Computed values

Task: estimate the PET-OMat-S+D3(BJ) (machine-learned potential) result for Sr substituting for In in InSiTe3 (P-31m) (1 in 6).
Answer: substitutional energy -1.86 eV

Q: What does HSE12s give for a (001)-oriented slab of Cr₂TeO₆ (t ≈ 9 Å, outermost O atoms replaced with Se)?
A: The magnetization M is 0.68 μ_B/atom.

Q: What does r2SCAN meta-GGA give for a substitutional Bi impurity at the S site (BiS) in tetragonal Mg₂CuInS₄ (I4̄2m) (1-in-16 replacement)?
A: The substitutional energy is 3.61 eV.

Task: estimate the HSE06 hybrid DFT result for a neutral W vacancy defect (VW) in cubic TaW₂Mo (Fm3̄m) (supercell size: 32 atoms, reference: pure elements) (remark: doubtful: it includes the strain energy of another functional's geometry).
Answer: energy of formation 4.04 eV

Q: What does r²SCAN+SOC give for a substitutional Ga impurity at the Hg site (GaHg) in monoclinic CdHgZn₂Te₄ (Cm) (1-in-4 replacement) (remark: doubtful: it includes the strain energy of another functional's geometry)?
A: The substitutional energy is 0.46 eV.

Task: estimate the r²SCAN+SOC result for neutral H at an interstitial site (Hᵢ) in tetragonal PdCu₂ (I4/mmm) (supercell of 27 atoms, under palladium-rich conditions).
Answer: energy of formation 0.22 eV

Q: What does r²SCAN+SOC give for neutral Sb on the Ti site (Sb_Ti) in tetragonal TiV₅Sb₂ (P4̄m2) (calculated in a cell of 32 atoms)?
A: The electronic density of states near the Fermi level (within about 0.4 eV) is 0.821 states/eV per atom.

Q: What does PET-OMAD-S (machine-learned potential) give for Ge substituting for Al (site 2 of 3) in Ba7Al10 (R-3m) (1 in 20)?
A: The substitutional energy is -0.81 eV.